First-principles data

## orthorhombic scandium cobalt germanide (ScCoGe) (Pnma)
r2SCAN meta-GGA results
bulk modulus B_0: 116 GPa

## NaPd4 (I4/m)
r2SCAN meta-GGA results
bulk modulus B_0: 122 GPa

## tetragonal sodium indium gallium oxide (Na₅In₂Ga₃O₁₀) (I4̄)
HSE06 hybrid DFT results
calculated band gap E_g: 3.7 eV

## triclinic Bi₄Nb₁₀TcTeO₃₆ (P1)
r2SCAN meta-GGA results
shear modulus G: 68 GPa
E-modulus: 159 GPa

## PtSb2(PO4)2(P2O7)2 (R-3), (0001) surface
band alignment in G0W0 (on r2SCAN's bands) results
ionization energy (G0W0): 12.02 eV
G0W0 electron affinity of the most stable surface: 8.17 eV

## triclinic palladium platinum tin sulfide (PdPt₃Sn₄S₄) (P1̄)
r2SCAN+rVV10 results
calculated band gap E_g: 0.6 eV

## triclinic lithium barium aluminum nitride (LiBaAl₃N₄) (P1̄), (011̄) slab
r2SCAN+rVV10 results
surface energy: 1.3 J m-2

## Mn8TaSi7N16 (I-4)
r2SCAN meta-GGA results
maximum on-site magnetic moment: 3.77 Bohr magnetons
saturation magnetization: 0.03 T
energy change from FM to the most stable non-FM ordering: -298 meV per magnetic atom

## WGe (P213), (110) surface
r2SCAN meta-GGA results
workfunction: 4.7 eV

## hexagonal hafnium platinum boride (HfPt₁₁B₃) (P6̄m2), (0001) slab, slab: large
r2SCAN meta-GGA results
r²SCAN ΔE_ads(C): 2.07 eV
r²SCAN ΔE_ads(O): -0.57 eV
E_ads(C) − E_ads(O) (r2SCAN): 2.64 eV

## tetragonal calcium ruthenium silicide (Ca₃Ru₄Si₄) (I4/mmm)
r2SCAN meta-GGA results
average surface energy of the equilibrium crystal shape: 0.91 J m-2
percentage area of the main crystallographic form in the equilibrium habit: 64 %
flatness of the equilibrium crystal shape: 3.67
elongation of the Wulff shape: 1
sphericity of the Wulff shape: 0.69
formation energy at a particle size of 5 nm: -0.566 eV per atom

## triclinic Ga₂Ge₂O₇ (P1̄)
r2SCAN meta-GGA results
formation energy per atom: -1.9 eV per atom

## cubic NaCu₃Ge₄O₁₂ (Im3̄)
r2SCAN meta-GGA results
remark: the magnetic order is undecided
magnetization M: 0.1 μB/atom

## orthorhombic MgPH (Pnma)
HSE06 hybrid DFT results
calculated band gap E_g: 3.1 eV

## CuPd(HCO3)(NO3)3 (P-1), (110) surface
r2SCAN+U+rVV10 results
remark: may be polar
surface energy: 0.5 J m-2

## monoclinic Na₂₂Sb₇S₃₁ (P2)
r2SCAN meta-GGA results
calculated density: 2.64 g/cm^3
decomposition energy (negative if stable): 20 meV per atom
cohesive energy: 3.11 eV per atom